When R3m InGaZnO₄ with 25% of the Ga atoms replaced by Si (3.1×10²¹ cm⁻³) (crystal with Ga and Zn in separate layers, periodic array of neutral dopants, at the undoped r2SCAN lattice, no spin-orbit coupling) is calculated with r2SCAN (remark: not checked against measurements), the Fermi velocity relative to that of the undoped band, corrected for supercell zone folding is 0.95, the band-unfolding weight on the Fermi surface is 91 %, the site-projected band weight on Si (Fermi surface) is 2.7 % and the projected weight of the undoped band on the atom to be replaced, at the Fermi surface is 4.3 %.

We ran r2SCAN on an extra Cu atom in amorphous Sc2O3 (charge +1, mean over cells' lowest sites) (remark: a learned potential made the glass) and found that its QB(Cu) is 0.60 e and its total spin moment M_tot is 0 μ_B.

When the reaction Ru(dmbd)(CO)3 → Ru(dmbd)(CO)2* + CO* (Ru(dmbd)(CO)3 = tricarbonyl(2,3-dimethylbutadiene)ruthenium) at a full inhibitor layer of trimethoxy(propyl)silane (bound by Si(nPr)(OMe)3 → SiC5H13O2* + CH3O*; 1.7 per nm²) on clean TiN (100) facet (1.78 nm² cell) is calculated with r2SCAN+rVV10 (remark: not checked against measurements; an unconfirmed saddle), the transition-state energy relative to the separated reactants is 0.95 eV and the ΔETS, inhibited minus uninhibited surface, each at its best site is 1.94 eV.

We ran ωB97M-V//r2SCAN+rVV10 on the reaction O-Zr(NMe2)3* + H → O-Zr(NMe2)2* + HNMe2 (ligand's removal by a hydrogen atom; following O-H* + Zr(NMe2)4 → O-Zr(NMe2)3* + HNMe2; the grafted Zr is bonded to one O and one OH of the surface) on alpha-cristobalite SiO₂ (101) surface, single silanol coverage 4.9 /nm² (1.63 nm² cell) (remark: not checked against measurements; a lower path may exist; an electron probably moves on adsorption; the surface has already gained unpaired spins) and found that its activation barrier relative to the adsorbed state is 0.03 eV.

When the gas-phase dissociative ionization e⁻ + AlMe2(NEt2) → AlMe(NEt2)⁺ + CH3 + 2 e⁻ is calculated with B2GP-PLYP-D3(BJ)//ωB97X-D3(BJ) (remark: not checked against measurements), the thermochemical reaction threshold ΔE(0 K) is 9.23 eV.

We ran HSE06 ΔSCF on r2SCAN+rVV10 geometries on a C atom (bonded to 2 H and 2 C; one of 2 alike) of gaseous trimethyl(pyrrolidino)silane (SiMe3(NC4H8)) (isolated molecule) and found that its carbon 1s ionisation energy referred to the vacuum level and calibrated against one measured line is 290.41 eV and its EB(C 1s) − EB(C 1s of C bonded to 4 H in gas-phase CH₄) is -0.43 eV.

We ran r2SCAN on tetragonal P42/nmc HfO₂ with Al substituting 6.25% of the cation sites and charge-compensating vacancies on 1.56% of the O sites (clamped to the polar phase's (111) plane at 0% biaxial strain, in its own lowest orientation, one quasi-random Hf30Al2O63 cell) (remark: not checked against measurements; the tetragonal cell is distorted, and is tetragonal only on average) and found that its average high-frequency dielectric constant ε∞ is 4.59.

When the He–V pair (neutral atoms, isolated) (lowest electronic state found, head-on collision, by centre-of-mass energy) is calculated with scalar-relativistic r2SCAN (remark: not checked against measurements; r2SCAN's free V atom has a configuration that isn't the lowest in CCSD(T)), the minimum interatomic separation R_min in a collision at 1 eV is 1.519 Å, the minimum interatomic separation R_min in a collision at 3 eV is 1.299 Å, the minimum interatomic separation R_min in a collision at 10 eV is 1.053 Å, the minimum interatomic separation R_min in a collision at 30 eV is 0.806 Å and the minimum interatomic separation R_min in a collision at 100 eV is 0.546 Å.